{"compound": "cubic CoV3 (221)", "space_group": "Pm-3n", "system": "no spin", "method": "DFT (r2SCAN)", "work function φ [eV]": 3.94}
{"compound": "hexagonal Y3GeN2 (21-30)", "space_group": "P63/mmc", "method": "r2SCAN+rVV10", "work function φ [eV]": 2.63}
{"compound": "orthorhombic Ga2BiTe3 (001)", "space_group": "Immm", "method": "RPBE", "work function φ [eV]": 4.55}
{"compound": "orthorhombic Nb2LiO5 (100)", "space_group": "Cmcm", "method": "DFT (r2SCAN)", "work function φ [eV]": 3.74}
{"compound": "monoclinic La5B2N6 (310)", "space_group": "C2/m", "method": "DFT (r2SCAN)", "work function φ [eV]": 2.06}
{"compound": "orthorhombic InNb5C2 (011)", "space_group": "Immm", "method": "DFT (r2SCAN)", "work function φ [eV]": 3.81}
{"compound": "monoclinic Sn2Cu5Te7 (20-1)", "space_group": "C2", "method": "RPBE", "work function φ [eV]": 4.77}
{"compound": "Ti5Al2Sn", "space_group": "Fmmm", "system": "(311) surface", "method": "DFT (r2SCAN)", "work function φ [eV]": 3.60}
{"compound": "orthorhombic Ni5Hf3 (111)", "space_group": "Cmcm", "system": "no spin", "method": "DFT (r2SCAN)", "work function φ [eV]": 4.11}
{"compound": "Pb5Bi3", "space_group": "I4/mcm", "system": "(111) surface", "method": "r2SCAN+rVV10", "work function φ [eV]": 3.96}
{"compound": "monoclinic NbTe2 (20-1)", "space_group": "C2/m", "method": "rev-vdW-DF2", "work function φ [eV]": 5.05}
{"compound": "Sc3Bi2Se", "space_group": "Fddd", "system": "(103) surface", "method": "r2SCAN+rVV10", "work function φ [eV]": 3.73}
{"compound": "Ag5In2", "space_group": "Cccm", "system": "(120) surface", "method": "DFT (r2SCAN)", "work function φ [eV]": 4.38}
{"compound": "Hf9Mo4Si", "space_group": "P63/mmc", "system": "(10-11) surface", "method": "DFT (r2SCAN)", "work function φ [eV]": 3.86}
{"compound": "tetragonal CoLaSb2 (100)", "space_group": "P4/nmm", "method": "r2SCAN+rVV10", "work function φ [eV]": 3.74}
{"compound": "orthorhombic CaGe (010)", "space_group": "Cmcm", "method": "DFT (r2SCAN)", "work function φ [eV]": 1.99}
{"compound": "monoclinic Sn3AuCa3 (20-1)", "space_group": "C2/m", "method": "DFT (r2SCAN)", "work function φ [eV]": 2.95}
{"compound": "orthorhombic Ag5PtCa6 (132)", "space_group": "Cmmm", "method": "DFT (r2SCAN)", "work function φ [eV]": 2.92}
{"compound": "orthorhombic Ga4La3Ge4 (105)", "space_group": "Immm", "method": "r2SCAN+rVV10", "work function φ [eV]": 3.88}
{"compound": "monoclinic Hf4C3 (110)", "space_group": "C2/c", "method": "DFT (r2SCAN)", "work function φ [eV]": 3.61}
{"compound": "tetragonal Cu6ScSi2 (103)", "space_group": "P4/mmm", "method": "DFT (r2SCAN)", "work function φ [eV]": 4.38}
{"compound": "Ca3Ni2Ga9", "space_group": "Immm", "system": "(123) surface, no spin", "method": "DFT (r2SCAN)", "work function φ [eV]": 3.82}
{"compound": "orthorhombic Ta3HfSi2 (100)", "space_group": "Fmm2", "method": "DFT (r2SCAN)", "work function φ [eV]": 4.52}
{"compound": "tetragonal AlTc2 (105)", "space_group": "I4/mmm", "method": "DFT (r2SCAN)", "work function φ [eV]": 4.38}
{"compound": "tetragonal Ta2B (312)", "space_group": "I4/mcm", "method": "DFT (r2SCAN)", "work function φ [eV]": 4.09}
{"compound": "orthorhombic AlYC (101)", "space_group": "Cmcm", "method": "r2SCAN+D4", "work function φ [eV]": 3.57}
{"compound": "tetragonal Pd2RuTa (111)", "space_group": "I4/mmm", "method": "DFT (r2SCAN)", "work function φ [eV]": 4.56}
{"compound": "CsCl-type GaNi (110)", "system": "no spin", "method": "DFT (r2SCAN)", "work function φ [eV]": 4.84}
{"compound": "tetragonal Au2Mg (211)", "space_group": "I4/mmm", "method": "DFT (r2SCAN)", "work function φ [eV]": 4.10}
{"compound": "Tm2GeTe", "space_group": "R-3m", "system": "(10-14) surface", "method": "DFT (r2SCAN)", "work function φ [eV]": 3.96}
{"compound": "tetragonal Pd2ThSi2 (112)", "space_group": "I4/mmm", "method": "DFT (r2SCAN)", "work function φ [eV]": 4.06}
{"compound": "monoclinic PdAgO2 (10-2)", "space_group": "P2/m", "method": "DFT (r2SCAN)", "work function φ [eV]": 5.49}